Computed values

| crystal | symmetry | system | observed | functional | remark | result |
|---|---|---|---|---|---|---|
| BaRh2Zn | R3m | (11-20) surface, 10.9 Å film | - | rev-vdW-DF2 | doubtful: it includes the strain energy of another functional's geometry | surface energy 1.31 J/m² |
| GeNbTa | Pnma, No. 62 | - | - | HSE06 | - | calculated band gap 0.00 eV |
| C3Lu3Sc | Cc, No. 9 | - | - | r²SCAN+SOC | - | mean electron mass 0.23 electron masses |
| (11-20) BaO6PtTe surface | P312, No. 149 | film thickness 10.5 Å | - | HISS | doubtful: it includes the strain energy of another functional's geometry | surface energy 1.52 J/m² |
| F6NiSr2 | P-3m1, No. 164 | - | - | SCAN+rVV10 | - | calculated band gap 3.89 eV |
| ordered Al0.375In0.625P | C2/m, No. 12 | - | - | optB88-vdW | doubtful: it includes the strain energy of another functional's geometry | energy of formation -0.06 eV per atom |
| S2Te3Y6Zn | C2/m, No. 12 | - | - | r²SCAN | - | density of states within about 0.4 eV of the Fermi level 0.393 states/eV per atom |
| CdSiP2 | I-42d | - | a = 5.678 Å, density = 3.97 g/cm³ (chalcopyrite, pycnometric) | HSE06 | - | lattice constant a 5.691 Å; lattice constant c 10.48 Å; density 3.963 g/cm³; mean distance to the nearest neighbour 2.331 Å; mean distance from Si to its 4 nearest neighbours 2.251 Å |
| delafossite PdCoO2 | R-3m | Sc substituting for Co, 1 in 7 | - | GGA-PBEsol | - | substitution energy -5.01 eV |
| Nb3Te | Pm-3n | - | - | PET-OMAD-S (machine-learned potential) | - | volume 17.9 Å³ per atom |
| Nb2O6S2TaW | Cm, No. 8 | - | - | r²SCAN+D3(BJ) | - | density of states within about 0.4 eV of the Fermi level 0.303 states/eV per atom; energy of mixing from TaNb2WS8 and TaNb2WO8 in the Imm2 structure 8.635 meV/atom |
| Au4Ge3MgSr2 | P-4m2, No. 115 | neutral V_Au (site 3 of 3), 30-atom host supercell | - | r²SCAN | - | mean outward shift of the defect site's first shell of neighbours -0.154 Å; largest shift of a host atom 0.420 Å |
| La4Zn2O | I4/mmm | (001) surface, 21.8 Å film | - | LDA | - | work function 2.28 eV |
| Fe5Co3NiPd | Cm | - | - | EAM (force field) | - | bulk modulus 175 GPa |
| Ru4RhAl5 | - | (110) film, about 9 Å thick ({310} on the underlying cubic axes), with Ga for the outermost Al | - | GGA-PBEsol | - | calculated band gap 0.00 eV |
| MgMoF6 | C2/m | - | - | r²SCAN+D3(BJ) | - | energy of formation -3.07 eV per atom |
| Hf2IrSi2 | - | (100)-oriented film, approximately 8 Å thick, indexed in the ordered unit cell, with Ru on the outermost Ir sites | - | GGA-PBEsol | - | mean distance to the nearest neighbour 2.514 Å; height between the outermost atoms 6.017 Å; distance from a replaced site to the nearest atom of the rest of the film 2.329 Å |
| CaO4SnSr | Cmcm, No. 63 | - | - | PBEsol0 | - | calculated band gap 5.15 eV |
| TlGeI3 | Pnma | - | - | PET-OMat-S (machine-learned potential) | - | volume 39.4 Å³ per atom |
| Hf2Ni3Cu4 | C2/m | Sc substituting for Hf, 1 in 8 | - | MACE-MPA-0 (machine-learned potential) | - | substitution energy -0.04 eV |
| (1 0 0) FeGeRh2 surface | I4/mmm, No. 139 | film thickness 4.0 Å | - | r²SCAN | - | net moment 1.10 μB per atom |
| HfMoN6Zr4 | P3m1, No. 156 | W_Zr (site 1 of 4), 1 of 16 replaced | - | HSE06 | - | substitution energy 2.73 eV |
| CrRh2 | P63/mmc | (0001) surface, 6.4 Å film | - | PBEsol+DMFT | - | largest lasting moment of a d shell in the paramagnet 0.297 μB; largest instantaneous moment of a d shell 2.037 μB; mass enhancement of the quasiparticles 1.273 |
| O7Sr3Ta2 | I4/mmm, No. 139 | vanadium substituting for Ta, 1 of 4 replaced | - | PBEsol+DMFT | - | largest lasting moment of a d shell in the paramagnet 2.832 μB; largest instantaneous moment of a d shell 2.958 μB |
| (1 0 0) Ge2Ir2U surface | P4/nmm, No. 129 | film thickness 4.1 Å | - | LDA | not the ground state; doubtful: the result may have an error that comes from the set-up or the analysis | largest spin moment on one atom 1.147 μB |
| (0 0 1) MnNaO6Si2 clinopyroxene surface | - | film thickness 10.4 Å | - | r²SCAN | - | largest spin moment on one atom 3.550 μB |
| Cd2HgZn2S5 | Cm | neutral Cd vacancy (site 2 of 2), 30-atom cell | - | r²SCAN | - | mean outward shift of the defect site's first shell of neighbours -0.146 Å; largest shift of a host atom 0.229 Å |
| TcF2Cl2 | Cmmm | - | - | rev-vdW-DF2 | - | density of states within about 0.4 eV of the Fermi level 0.961 states/eV per atom |
| Ti6CSb2 | Fm-3m | (101) surface, 14.3 Å film | - | HSE06 | doubtful: it includes the strain energy of another functional's geometry | surface energy 1.42 J/m² |
| SiTa2 | I4/mcm, No. 140 | Li_Si, 1 of 8 replaced | - | BEEF-vdW | - | substitution energy 2.42 eV |
| As2B4PSb | Pmm2, No. 25 | S_P, 1 of 8 replaced | - | GGA-PBEsol | - | substitution energy 1.79 eV |
| C35Si33Zn2 | R3, No. 146 | long dopant–dopant distance | - | r²SCAN | - | interaction energy of the pair (negative for attraction) -0.214 eV |